DFT results

With PBEsol, we obtain for a cluster of 3 Al atoms on the bare RuAl(110) surface (lowest in energy among the heaped or upright isomers) a shortest Al-Al distance within the cluster of 2.57 Å, a shortest distance to a surface Ru atom of 2.35 Å, a net Bader charge on the cluster of 2.02 e, a net Hirshfeld spin moment on the cluster of 0.0 μB and an adhesion energy against the free cluster frozen in this shape (positive if bound) of 7.87 eV.